DFT results

compound; symmetry; functional; result
orthorhombic AuSn3Sb2; No. 71; r2SCAN+rVV10; "plasma frequency 7.61 eV; rms Fermi velocity 11.0 ×10⁵ m/s; resistivity times mean free path 9.91 ×10⁻¹⁶ Ω m²; lowest plasma frequency 7.30 eV; highest plasma frequency 8.14 eV; resistivity times mean free path along best axis 8.64 ×10⁻¹⁶ Ω m²"
C24H34N2O12; P-1; r2SCAN+rVV10; "electrons per atom (filled shells, N 2p) 3.9; band centre from the valence band top (filled shells, N 2p) -7.76 eV"
monoclinic Rb6Si2O7; No. 14; r²SCAN; "electron mass (at 22° from [101]) 0.42 m_e; electron mass (at 11° from [10−1]) 0.45 m_e; electron mass (along b) 0.46 m_e"
Rh2Cd5; Pbam; r²SCAN; "wavelength (dip in reflectance) 430 nm; reflectance (dip in reflectance) 38 %"
triclinic Ca3Al3N5; No. 2; r2SCAN shifted to the HSE06 gap; "onset of direct absorption at 1 per μm 4.13 eV; calculated onset above band gap 0.33 eV; onset of direct absorption at 10 per μm 4.60 eV; direct absorption at 589 nm 0.00 per μm; efficiency of an ideal solar cell 0.5 μm thick by direct absorption 0.0 %"
monoclinic LiBaPuO3; No. 11; r²SCAN; net moment 0.00 μB per atom
Sr3Zn8Al3; Immm; r²SCAN; "width of hyperbolic range 0.00 eV; mean interband ε2 from 800 to 2500 nm 54"
LiAgMn2Cl6; R3; r2SCAN + SOC; "magnetic anisotropy constant -0.026 MJ/m³; magnetic anisotropy energy -0.017 meV per magnetic atom"